crystal; case; method; remark; slab LUMO energy relative to vacuum after the reaction step (any gaseous product removed) [eV]
hydrogen-terminated Si(111) surface with one H atom bonded to each topmost Si; reaction Si-H* + InMe3 → Si-InMe2* + CH4 (ligand exchange on a hydrogen-ended surface), 1.15 nm² cell; r2SCAN+rVV10; its k-points omit Γ, so the gap may be too wide; -3.39